Relaxed structures from a DFT study of interstitial C near the interface of SiO2 on the polar faces of 4H-SiC (model 3)

They can include metastable forms and reference structures, such as a clean host or a free molecule. Learned potentials proposed many of the starting structures, and made any amorphous part.

A periodic cell (C92H8O62Si119, charge +1, net moment 1 μB), relaxed in r2SCAN:
281
Lattice="11.0972 0 0 -0.4268 11.089 0 -0.2774 0.1456 26.3739" pbc="T T T"
C 4.135 4.499 0.59
C 3.289 7.487 0.593
C 0.047 0.057 0.727
C 8.041 0.792 0.655
C 5.04 1.529 0.682
C 1.97 2.188 0.732
C 10.141 3.016 0.71
C 7.146 3.767 0.663
C 1.168 5.225 0.729
C 6.324 6.713 0.743
C 5.518 9.648 0.663
C 9.311 5.971 0.773
C 0.346 8.177 0.774
C 8.52 8.986 0.801
C 2.424 10.414 0.821
Si 3.727 2.755 1.214
Si 9.782 1.267 1.253
Si 6.749 2.03 1.291
Si 0.738 3.502 1.315
Si 8.861 4.246 1.3
Si 5.862 4.985 1.285
Si 2.879 5.741 1.252
Si -0.092 6.46 1.347
Si 8.042 7.208 1.322
Si 5.027 7.945 1.289
Si 4.199 10.889 1.261
Si 2.04 8.663 1.359
Si 10.24 9.451 1.383
Si 7.185 10.188 1.35
Si 1.634 0.548 1.598
C 3.736 2.764 3.148
C 9.743 1.281 3.185
C 6.741 2.025 3.184
C 0.761 3.502 3.213
C 8.87 4.24 3.199
C 5.874 4.984 3.178
C 2.898 5.733 3.166
C -0.083 6.463 3.235
C 8.032 7.22 3.211
C 5.025 7.946 3.186
C 2.052 8.672 3.248
C 7.179 10.168 3.225
C 4.181 10.893 3.181
C 10.189 9.431 3.265
C 1.626 0.549 3.391
Si 6.314 0.302 3.829
Si 8.453 2.513 3.818
Si 5.451 3.259 3.798
Si 2.472 4.004 3.808
Si 10.58 4.74 3.841
Si 7.594 5.479 3.814
Si 4.599 6.219 3.811
Si 6.741 8.437 3.827
Si 3.757 9.175 3.841
Si 3.356 1.051 3.864
Si 0.325 1.798 3.888
Si 1.624 6.948 3.851
Si 9.742 7.701 3.858
Si 0.779 9.893 3.924
Si 8.894 10.658 3.854
C 6.315 0.298 5.729
C 8.452 2.516 5.725
C 5.458 3.259 5.704
C 2.479 4.003 5.719
C 10.592 4.743 5.742
C 7.6 5.479 5.716
C 4.606 6.221 5.713
C 6.744 8.433 5.724
C 3.756 9.18 5.741
C 3.343 1.047 5.756
C 0.337 1.793 5.776
C 1.628 6.956 5.75
C 9.74 7.7 5.756
C 0.774 9.91 5.802
C 8.886 10.654 5.753
Si 6.737 2.025 6.333
Si 3.757 2.772 6.346
Si 8.884 4.246 6.34
Si 5.889 4.987 6.32
Si 8.029 7.204 6.347
Si 5.037 7.944 6.34
Si 1.627 0.559 6.393
Si 9.73 1.291 6.372
Si 0.776 3.518 6.37
Si 2.905 5.725 6.351
Si -0.077 6.469 6.371
Si 2.053 8.68 6.384
Si 10.16 9.421 6.396
Si 7.174 10.154 6.351
Si 4.185 10.9 6.369
C 6.733 2.021 8.224
C 3.748 2.768 8.234
C 8.898 4.25 8.231
C 5.894 4.987 8.21
C 8.037 7.207 8.238
C 5.039 7.947 8.229
C 7.176 10.148 8.245
C 1.623 0.561 8.3
C 9.735 1.288 8.257
C 0.784 3.517 8.272
C 2.907 5.731 8.255
C -0.07 6.478 8.274
C 2.045 8.689 8.276
C 10.163 9.424 8.296
C 4.174 10.899 8.262
Si 8.024 0.79 8.849
Si 7.184 3.751 8.816
Si 4.19 4.478 8.834
Si 6.329 6.718 8.836
Si -0.092 0.062 8.923
Si 5.016 1.542 8.87
Si 2.059 2.288 8.919
Si 10.172 3.01 8.875
Si 1.196 5.24 8.895
Si 9.319 5.981 8.871
Si 3.333 7.471 8.858
Si 0.347 8.2 8.934
Si 8.459 8.921 8.903
Si 5.463 9.672 8.865
Si 2.47 10.405 8.917
C 8.013 0.782 10.725
C 7.196 3.748 10.684
C 4.196 4.473 10.723
C 6.333 6.72 10.72
C -0.103 0.069 10.841
C 4.994 1.545 10.774
C 2.061 2.292 10.85
C 10.185 3.003 10.768
C 1.207 5.249 10.829
C 9.338 5.985 10.767
C 3.334 7.487 10.753
C 8.463 8.912 10.823
C 5.457 9.675 10.757
C 2.458 10.399 10.833
C 0.347 8.21 10.87
Si 2.955 5.747 11.243
Si 6.73 2.026 11.283
Si 8.908 4.248 11.311
Si 5.918 4.979 11.257
Si 5.051 7.946 11.341
Si 9.676 1.299 11.412
Si 8.035 7.164 11.413
Si 7.168 10.155 11.371
Si 4.171 10.898 11.403
Si 1.612 0.559 11.453
Si 3.761 2.795 11.494
Si 0.775 3.516 11.456
Si -0.073 6.489 11.476
Si 2.054 8.677 11.503
Si 10.153 9.442 11.506
C 6.705 2.002 13.1
C 8.929 4.246 13.142
C 5.925 4.952 13.076
C 3.158 5.765 13.073
C 5.054 7.927 13.226
C 7.141 10.134 13.248
C 1.596 0.585 13.347
C 9.592 1.299 13.329
C 8.002 7.115 13.341
C 4.176 10.878 13.303
C 0.704 3.497 13.374
C -0.126 6.493 13.403
C 2.064 8.678 13.488
C 10.137 9.463 13.471
C 3.776 2.795 13.555
Si 6.316 0.339 13.782
Si 4.864 6.195 13.802
Si 6.759 8.396 13.828
Si 0.195 1.754 13.876
Si 8.28 2.65 13.859
Si 5.656 3.303 13.922
Si 10.506 4.752 13.938
Si 7.577 5.258 13.881
Si 3.347 0.999 13.985
Si 9.651 7.702 14.016
Si 3.844 9.15 13.987
Si 8.769 10.673 13.998
Si 0.777 9.991 14.075
C 2.411 5.553 14.156
Si 1.39 7.121 14.313
Si 2.294 3.696 14.36
C 7.176 3.742 15.117
O 6.434 0.558 15.398
O 4.96 5.961 15.403
O 6.71 8.29 15.45
O -0.058 1.731 15.481
H 9.611 7.666 15.495
O 3.334 0.794 15.613
O 10.265 4.828 15.571
O 4.216 9.097 15.613
O 8.444 10.687 15.628
O 0.942 10.19 15.716
O 1.938 3.319 15.919
O 1.286 7.438 15.916
H 7.19 3.732 16.203
Si 5.565 8.751 16.503
Si 7.106 11.116 16.465
Si 1.889 11.148 16.647
Si 0.783 2.411 16.672
Si 4.71 6.075 17.002
Si 10.494 4.796 17.178
O 3.134 6.007 17.172
Si 1.732 6.749 17.327
O 6.297 9.959 17.289
O 1.469 1.198 17.458
O 7.91 1.207 17.475
O 5.266 7.515 17.497
O -0.251 3.26 17.574
O 0.701 5.587 17.642
O 5.372 4.841 17.771
O 2.685 10.421 17.831
O 9.32 5.533 18.014
O 1.806 7.703 18.612
O 6.971 3.187 18.95
Si 7.571 1.685 18.965
Si 5.647 4.086 19.18
Si 9.579 6.247 19.477
O 10.454 7.629 19.477
Si 2.547 10.483 19.453
O 4.408 3.137 19.603
O 6.511 0.684 19.69
O 8.956 1.669 19.799
Si 0.846 8.185 19.84
O 3.81 9.587 19.938
O 1.122 9.792 19.877
O 8.117 6.632 20.015
O 3.031 0.905 20.052
O 10.375 5.122 20.348
O 5.907 5.201 20.316
O 5.833 7.84 20.548
Si 3.806 2.153 20.756
Si 6.716 6.513 20.804
Si 4.741 8.914 21.076
Si 6.253 0.588 21.305
O 1.244 7.627 21.308
Si 9.019 1.7 21.41
O 4.992 1.527 21.665
O 2.889 3.039 21.741
Si 10.334 4.482 21.836
O 5.557 10.147 21.761
O 9.374 3.189 21.889
O 10.106 0.661 21.986
O 7.573 1.223 21.993
O 2.757 5.697 22.102
O 3.752 8.129 22.074
O 7.066 6.32 22.375
Si 2.421 7.265 22.361
O 0.673 4.127 22.456
Si 2.277 4.241 22.628
O 9.641 5.597 22.753
O 8.747 9.634 23.242
Si 8.246 5.987 23.423
Si 9.505 11.058 23.43
O 1.991 7.579 23.924
O -0.119 11.031 24.092
O 2.719 4.178 24.202
O 8.64 7.275 24.294
Si 8.055 8.745 24.406
O 9.033 0.831 24.451
O 7.81 4.887 24.495
O 6.447 8.626 24.501
O 5.299 4.151 24.591
O 7.135 2.424 24.651
O 4.085 6.41 24.75
O 3.957 9.113 24.687
O 5.958 11.107 24.655
Si 3.929 4.825 25.094
Si 3.177 7.731 25.071
Si 7.596 0.99 25.176
Si 6.771 3.876 25.184
Si 5.385 9.678 25.18
Si 0.832 0.397 25.542
O 1.374 1.971 25.686
O 8.546 9.438 25.774
O 1.754 10.551 25.771
H 4.771 1.659 25.956
H 9.898 3.186 25.985
H 0.84 5.366 26.003
H 6.063 6.86 26.022
H 0.071 8.334 26.049
H 9.07 6.131 26.058

A periodic cell (C92H8O62Si119, charge +1, net moment 1 μB), relaxed in r2SCAN:
281
Lattice="11.0972 0 0 -0.4268 11.089 0 -0.2774 0.1456 26.3739" pbc="T T T"
C 4.133 4.5 0.594
C 3.287 7.488 0.596
C 0.046 0.058 0.731
C 8.04 0.793 0.659
C 5.039 1.53 0.685
C 1.969 2.189 0.736
C 10.14 3.017 0.713
C 7.145 3.767 0.667
C 1.166 5.226 0.732
C 6.323 6.714 0.747
C 5.517 9.649 0.667
C 9.309 5.972 0.777
C 0.344 8.178 0.777
C 8.518 8.987 0.805
C 2.423 10.415 0.825
Si 3.726 2.756 1.218
Si 9.781 1.268 1.256
Si 6.748 2.031 1.295
Si 0.736 3.502 1.319
Si 8.86 4.247 1.303
Si 5.861 4.986 1.288
Si 2.877 5.742 1.256
Si 8.041 7.208 1.325
Si 5.026 7.946 1.292
Si 4.198 10.889 1.265
Si -0.093 6.461 1.35
Si 2.038 8.664 1.362
Si 10.239 9.451 1.387
Si 7.184 10.189 1.354
Si 1.633 0.549 1.602
C 9.742 1.282 3.188
C 6.739 2.026 3.188
C 3.734 2.765 3.152
C 0.76 3.503 3.217
C 8.869 4.241 3.202
C 5.873 4.985 3.182
C 2.897 5.734 3.17
C -0.084 6.464 3.238
C 8.031 7.221 3.215
C 5.024 7.947 3.19
C 7.178 10.169 3.229
C 4.18 10.893 3.185
C 2.051 8.672 3.252
C 10.188 9.431 3.269
C 1.625 0.55 3.395
Si 6.312 0.303 3.833
Si 8.452 2.514 3.822
Si 5.449 3.259 3.802
Si 2.471 4.005 3.812
Si 10.579 4.741 3.844
Si 7.592 5.48 3.818
Si 4.598 6.22 3.815
Si 6.74 8.438 3.83
Si 3.756 9.176 3.844
Si 3.355 1.052 3.867
Si 0.323 1.799 3.892
Si 1.623 6.949 3.855
Si 9.74 7.702 3.861
Si 0.778 9.894 3.928
Si 8.892 10.659 3.857
C 6.313 0.298 5.733
C 8.451 2.516 5.729
C 5.456 3.26 5.707
C 2.478 4.004 5.723
C 10.59 4.744 5.746
C 7.599 5.48 5.719
C 4.604 6.222 5.717
C 6.743 8.434 5.727
C 3.755 9.181 5.745
C 3.342 1.048 5.76
C 0.336 1.794 5.78
C 1.627 6.957 5.754
C 9.738 7.701 5.759
C 0.773 9.912 5.806
C 8.885 10.655 5.757
Si 6.736 2.026 6.337
Si 3.756 2.773 6.35
Si 8.883 4.247 6.344
Si 5.888 4.988 6.324
Si 5.036 7.945 6.343
Si 1.626 0.56 6.396
Si 9.729 1.292 6.375
Si 0.775 3.519 6.374
Si 2.904 5.726 6.355
Si -0.078 6.47 6.375
Si 8.027 7.205 6.35
Si 2.052 8.681 6.387
Si 10.159 9.422 6.399
Si 7.173 10.155 6.355
Si 4.184 10.901 6.372
C 6.732 2.022 8.228
C 3.747 2.769 8.238
C 8.896 4.251 8.234
C 5.893 4.988 8.213
C 8.035 7.207 8.242
C 5.038 7.948 8.233
C 7.175 10.149 8.249
C 1.621 0.562 8.304
C 9.734 1.289 8.26
C 0.783 3.518 8.275
C 2.905 5.732 8.259
C -0.072 6.479 8.277
C 2.043 8.69 8.279
C 10.162 9.425 8.299
C 4.173 10.9 8.266
Si 7.183 3.752 8.819
Si 4.189 4.479 8.839
Si 6.327 6.719 8.839
Si -0.093 0.063 8.927
Si 8.023 0.791 8.852
Si 5.015 1.543 8.874
Si 2.058 2.289 8.923
Si 10.171 3.01 8.878
Si 1.194 5.241 8.899
Si 9.317 5.982 8.874
Si 3.332 7.473 8.862
Si 0.346 8.201 8.937
Si 8.458 8.922 8.906
Si 5.462 9.673 8.868
Si 2.469 10.406 8.921
C 8.012 0.783 10.728
C 7.195 3.749 10.687
C 4.194 4.475 10.728
C 6.332 6.721 10.724
C -0.104 0.07 10.845
C 4.993 1.546 10.778
C 10.184 3.004 10.772
C 1.206 5.251 10.833
C 9.337 5.985 10.77
C 3.333 7.489 10.756
C 8.462 8.912 10.827
C 5.456 9.676 10.761
C 2.457 10.4 10.837
C 2.06 2.293 10.854
C 0.346 8.211 10.873
Si 2.953 5.751 11.246
Si 6.729 2.026 11.287
Si 8.907 4.249 11.315
Si 5.917 4.979 11.261
Si 5.05 7.947 11.345
Si 9.675 1.3 11.416
Si 8.033 7.165 11.417
Si 7.167 10.156 11.374
Si 4.17 10.898 11.407
Si 1.611 0.56 11.457
Si 3.76 2.796 11.498
Si 0.774 3.518 11.46
Si -0.075 6.49 11.479
Si 2.053 8.679 11.506
Si 10.152 9.443 11.509
C 6.705 2.002 13.104
C 8.929 4.246 13.145
C 5.926 4.952 13.08
C 3.158 5.765 13.077
C 5.052 7.926 13.23
C 9.591 1.299 13.332
C 8.001 7.116 13.345
C 7.14 10.134 13.251
C 4.175 10.877 13.307
C 1.595 0.586 13.35
C 0.704 3.498 13.379
C -0.13 6.494 13.405
C 2.063 8.678 13.492
C 10.136 9.463 13.475
C 3.777 2.795 13.56
Si 6.315 0.339 13.785
Si 4.864 6.193 13.805
Si 6.758 8.396 13.832
Si 0.195 1.755 13.879
Si 8.28 2.65 13.863
Si 5.656 3.303 13.926
Si 10.505 4.753 13.941
Si 7.577 5.258 13.885
Si 3.347 0.999 13.989
Si 9.649 7.703 14.018
Si 3.842 9.149 13.991
Si 8.768 10.673 14.001
Si 0.776 9.991 14.079
C 2.409 5.553 14.159
Si 1.387 7.12 14.314
Si 2.295 3.697 14.366
C 7.177 3.742 15.121
O 6.431 0.558 15.402
O 4.959 5.96 15.407
O -0.059 1.732 15.484
H 9.609 7.667 15.497
O 6.709 8.291 15.453
O 3.332 0.794 15.617
O 10.265 4.829 15.574
O 4.215 9.097 15.617
O 8.442 10.689 15.632
O 0.941 10.19 15.719
O 1.937 3.319 15.924
O 1.286 7.436 15.918
H 7.191 3.732 16.207
Si 5.565 8.751 16.506
Si 7.104 11.116 16.469
Si 0.782 2.412 16.676
Si 1.888 11.149 16.651
Si 4.71 6.074 17.006
Si 10.493 4.797 17.181
O 3.134 6.007 17.179
Si 1.731 6.748 17.33
O 6.296 9.959 17.292
O 1.468 1.198 17.461
O 7.906 1.209 17.478
O 5.267 7.514 17.501
O -0.252 3.26 17.578
O 0.701 5.587 17.646
O 5.373 4.84 17.775
O 2.684 10.421 17.835
O 9.32 5.534 18.017
O 1.804 7.705 18.614
Si 7.569 1.685 18.969
O 6.971 3.187 18.957
Si 5.646 4.087 19.185
Si 9.577 6.247 19.48
O 10.452 7.63 19.481
Si 2.545 10.484 19.457
O 4.407 3.139 19.608
O 6.509 0.684 19.693
O 8.955 1.666 19.802
Si 0.844 8.186 19.843
O 3.807 9.588 19.942
O 1.12 9.793 19.88
O 8.115 6.632 20.018
O 3.029 0.906 20.056
O 5.904 5.202 20.32
O 10.374 5.123 20.351
O 5.832 7.842 20.549
Si 3.804 2.154 20.76
Si 6.714 6.515 20.806
Si 4.74 8.914 21.079
Si 6.251 0.589 21.308
O 1.243 7.628 21.311
Si 9.018 1.699 21.413
O 4.991 1.528 21.668
O 2.886 3.039 21.746
Si 10.331 4.482 21.839
O 5.555 10.148 21.765
O 9.373 3.188 21.891
O 10.106 0.661 21.989
O 7.572 1.222 21.996
O 2.755 5.697 22.105
O 3.752 8.129 22.077
O 7.064 6.325 22.378
Si 2.42 7.265 22.365
O 0.67 4.128 22.461
Si 2.275 4.241 22.632
O 9.637 5.596 22.756
O 8.746 9.635 23.246
Si 8.243 5.989 23.426
Si 9.504 11.058 23.433
O 1.991 7.579 23.927
O -0.12 11.031 24.096
O 2.716 4.179 24.206
O 8.64 7.276 24.297
Si 8.054 8.746 24.409
O 9.033 0.831 24.455
O 7.804 4.891 24.498
O 6.447 8.627 24.505
O 5.295 4.148 24.595
O 7.136 2.426 24.654
O 3.956 9.113 24.69
O 5.957 11.108 24.659
O 4.085 6.41 24.753
Si 3.927 4.825 25.098
Si 3.176 7.731 25.074
Si 7.596 0.992 25.179
Si 6.769 3.876 25.188
Si 5.384 9.679 25.184
Si 0.831 0.398 25.546
O 1.373 1.972 25.69
O 8.545 9.439 25.778
O 1.753 10.552 25.775
H 4.77 1.659 25.96
H 9.897 3.187 25.989
H 0.838 5.367 26.007
H 6.061 6.862 26.025
H 9.068 6.132 26.062
H 0.07 8.335 26.053

A periodic cell (C92H8O62Si119, charge +2), relaxed in r2SCAN:
281
Lattice="11.0972 0 0 -0.4268 11.089 0 -0.2774 0.1456 26.3739" pbc="T T T"
C 4.124 4.5 0.591
C 3.27 7.49 0.577
C 0.035 0.059 0.735
C 8.028 0.793 0.656
C 5.027 1.531 0.682
C 1.956 2.19 0.735
C 10.125 3.018 0.714
C 7.135 3.769 0.665
C 1.151 5.227 0.729
C 6.308 6.714 0.746
C 5.505 9.65 0.661
C 9.294 5.971 0.786
C 0.328 8.179 0.777
C 8.504 8.991 0.809
C 2.413 10.416 0.829
Si 3.713 2.757 1.212
Si 2.864 5.744 1.242
Si 9.767 1.268 1.252
Si 6.735 2.032 1.288
Si 0.722 3.504 1.313
Si 8.845 4.247 1.306
Si 5.848 4.986 1.285
Si -0.108 6.462 1.349
Si 8.025 7.21 1.323
Si 5.008 7.947 1.281
Si 4.187 10.89 1.26
Si 2.024 8.664 1.354
Si 10.224 9.453 1.385
Si 7.168 10.191 1.351
Si 1.621 0.551 1.602
C 9.723 1.283 3.187
C 6.721 2.028 3.187
C 3.717 2.767 3.152
C 0.741 3.506 3.216
C 8.849 4.242 3.207
C 5.854 4.986 3.183
C 2.879 5.736 3.164
C -0.103 6.466 3.24
C 8.01 7.223 3.216
C 5.004 7.948 3.185
C 2.033 8.673 3.249
C 7.158 10.171 3.229
C 4.163 10.896 3.185
C 10.169 9.433 3.27
C 1.608 0.551 3.397
Si 6.294 0.306 3.828
Si 8.432 2.515 3.818
Si 5.431 3.262 3.798
Si 2.453 4.007 3.804
Si 10.558 4.742 3.839
Si 7.571 5.481 3.817
Si 4.578 6.221 3.808
Si 1.604 6.95 3.848
Si 6.718 8.44 3.824
Si 3.737 9.177 3.836
Si 3.338 1.055 3.863
Si 0.303 1.8 3.883
Si 9.719 7.703 3.856
Si 0.759 9.895 3.921
Si 8.872 10.661 3.852
C 6.292 0.303 5.733
C 8.427 2.519 5.729
C 5.433 3.263 5.711
C 2.454 4.007 5.723
C 10.563 4.746 5.745
C 7.57 5.482 5.726
C 4.58 6.224 5.718
C 6.717 8.437 5.727
C 3.732 9.183 5.743
C 3.321 1.053 5.762
C 0.311 1.795 5.774
C 1.603 6.959 5.753
C 9.71 7.703 5.758
C 0.749 9.913 5.803
C 8.86 10.657 5.755
Si 6.714 2.03 6.333
Si 3.733 2.78 6.348
Si 8.855 4.248 6.34
Si 5.859 4.99 6.326
Si 2.879 5.728 6.346
Si 7.998 7.208 6.346
Si 5.012 7.947 6.338
Si 7.148 10.157 6.35
Si 1.601 0.563 6.382
Si 9.704 1.293 6.366
Si 0.748 3.518 6.359
Si -0.107 6.473 6.361
Si 2.029 8.684 6.375
Si 10.132 9.424 6.388
Si 4.164 10.903 6.364
C 6.708 2.027 8.232
C 3.722 2.778 8.25
C 8.863 4.253 8.239
C 5.855 4.992 8.233
C 8 7.21 8.246
C 5.011 7.947 8.237
C 1.592 0.567 8.293
C 9.706 1.29 8.257
C 0.751 3.516 8.265
C 2.872 5.737 8.266
C -0.108 6.485 8.269
C 2.017 8.696 8.275
C 10.131 9.428 8.293
C 7.146 10.149 8.252
C 4.152 10.902 8.263
Si 7.996 0.79 8.846
Si 7.149 3.757 8.827
Si 3.305 7.481 8.848
Si 10.976 0.065 8.913
Si 4.993 1.544 8.865
Si 2.028 2.291 8.908
Si 10.139 3.01 8.869
Si 4.151 4.49 8.854
Si 1.15 5.24 8.862
Si 9.28 5.985 8.865
Si 6.296 6.72 8.85
Si 0.314 8.207 8.917
Si 8.429 8.923 8.902
Si 5.436 9.669 8.868
Si 2.445 10.419 8.897
C 7.986 0.779 10.725
C 7.15 3.761 10.706
C 6.296 6.718 10.75
C 10.966 0.069 10.837
C 4.975 1.547 10.768
C 2.03 2.295 10.841
C 10.15 3.003 10.77
C 4.128 4.5 10.791
C 1.133 5.246 10.798
C 9.291 5.989 10.767
C 3.295 7.503 10.761
C 8.435 8.909 10.831
C 5.428 9.658 10.773
C 2.436 10.426 10.808
C 0.317 8.218 10.858
Si 2.848 5.78 11.185
Si 6.709 2.026 11.278
Si 8.874 4.25 11.313
Si 5.869 4.99 11.302
Si 1.581 0.565 11.437
Si 9.65 1.296 11.407
Si 0.742 3.51 11.442
Si -0.127 6.495 11.435
Si 8 7.168 11.43
Si 5.016 7.928 11.374
Si 7.141 10.151 11.373
Si 4.154 10.896 11.389
Si 3.733 2.775 11.481
Si 2.022 8.726 11.454
Si 10.122 9.446 11.5
C 6.71 1.993 13.092
C 8.926 4.246 13.146
C 5.872 4.944 13.134
C 2.665 5.968 13.099
C 1.578 0.593 13.336
C 9.585 1.293 13.327
C 5.003 7.869 13.282
C 7.121 10.122 13.251
C 4.18 10.861 13.288
C 0.727 3.502 13.374
C -0.119 6.487 13.371
C 7.987 7.108 13.38
C 2.055 8.773 13.418
C 3.799 2.72 13.508
C 10.119 9.461 13.478
Si 6.312 0.337 13.779
Si 0.183 1.76 13.868
Si 8.284 2.637 13.857
Si 5.667 3.262 13.937
Si 10.517 4.744 13.937
Si 7.571 5.237 13.912
Si 6.737 8.397 13.864
Si 3.341 0.951 13.958
Si 4.927 6.18 14.015
Si 9.651 7.701 14.031
Si 3.838 9.16 13.997
Si 8.748 10.672 14.004
C 3.089 5.292 14.084
Si 1.418 7.205 14.08
Si 0.748 10.018 14.072
Si 2.342 3.572 14.317
C 7.188 3.706 15.129
O 6.42 0.582 15.39
O -0.039 1.736 15.475
H 9.675 7.646 15.511
O 6.687 8.363 15.487
O 3.334 0.786 15.583
O 10.252 4.818 15.558
O 5.255 6.029 15.576
O 4.187 9.123 15.625
O 8.427 10.714 15.631
O 1.598 7.187 15.683
O 0.976 10.146 15.714
O 1.974 3.325 15.885
H 7.215 3.695 16.215
Si 5.537 8.82 16.543
Si 7.094 11.165 16.472
Si 1.922 11.13 16.642
Si 0.816 2.408 16.662
Si 4.842 6.122 17.149
Si 10.528 4.799 17.161
O 3.264 5.911 17.22
Si 1.863 6.676 17.228
O 6.269 10.035 17.309
O 1.502 1.19 17.434
O 7.91 1.265 17.463
O 0.761 5.589 17.533
O -0.197 3.269 17.565
O 5.238 7.626 17.59
O 2.763 10.44 17.81
O 5.546 4.937 17.935
O 9.379 5.533 18.016
O 1.832 7.742 18.422
Si 7.622 1.681 18.988
O 7.064 3.196 19.048
Si 5.749 4.096 19.309
O 10.526 7.618 19.424
Si 2.62 10.484 19.437
Si 9.636 6.249 19.481
O 4.483 3.151 19.648
O 6.549 0.68 19.689
Si 0.93 8.168 19.734
O 9.022 1.608 19.79
O 1.191 9.774 19.81
O 3.869 9.573 19.924
O 3.095 0.905 20.032
O 8.175 6.627 20.022
O 10.434 5.136 20.357
O 6 5.17 20.48
O 5.896 7.832 20.519
Si 3.858 2.142 20.773
Si 6.793 6.533 20.852
Si 4.806 8.9 21.062
O 1.381 7.577 21.172
Si 6.301 0.576 21.308
Si 9.071 1.684 21.403
O 5.033 1.5 21.681
O 2.921 3.007 21.754
Si 10.373 4.478 21.839
O 5.617 10.13 21.753
O 9.415 3.184 21.853
O 10.144 0.646 21.999
O 7.618 1.224 21.984
O 2.816 5.663 22.093
O 3.831 8.099 22.057
Si 2.489 7.238 22.31
O 7.152 6.431 22.423
O 0.71 4.115 22.452
Si 2.312 4.219 22.631
O 9.682 5.582 22.773
O 8.742 9.627 23.25
Si 9.508 11.046 23.44
Si 8.306 6.006 23.463
O 2.015 7.58 23.856
O -0.12 11.006 24.108
O 2.731 4.162 24.209
O 8.706 7.282 24.352
Si 8.067 8.738 24.423
O 9.037 0.834 24.452
O 7.826 4.892 24.501
O 6.46 8.604 24.52
O 5.309 4.166 24.591
O 5.97 11.095 24.646
O 7.134 2.425 24.653
O 4.079 6.409 24.749
O 3.963 9.111 24.672
Si 3.169 7.734 25.042
Si 3.933 4.825 25.096
Si 7.597 0.989 25.172
Si 6.779 3.881 25.183
Si 5.391 9.669 25.175
Si 0.825 0.393 25.549
O 1.362 1.969 25.691
O 8.533 9.462 25.787
O 1.748 10.55 25.779
H 4.757 1.66 25.957
H 9.879 3.19 25.989
H 0.818 5.369 26.003
H 6.048 6.858 26.024
H 9.055 6.13 26.073
H 0.049 8.335 26.052
